First-principles data

At the r2SCAN meta-GGA level, TaNb₆Bi [No. 200] shows an unscreened plasma frequency of 2.37 eV, an RMS Fermi velocity of 2.94 ×10⁵ m/s and a λ × ρ0 of 27.7 ×10⁻¹⁶ Ω m².